Compound, Symmetry, Functional, Result
TiCoCuSn, "F-43m, cubic", MN15, average volume per atom 13.7 Å³ per atom
LiGeP, "R3m, rhombohedral", LDA, lowest zone-centre optic mode frequency (negative when imaginary) 174.6 cm-1
nickel stannate, "R-3, rhombohedral", r²SCAN, largest single-site spin moment (m_max) 1.692 μB
LaAgZn2, R-3m, r2SCAN+SOC, formation energy -0.26 eV/atom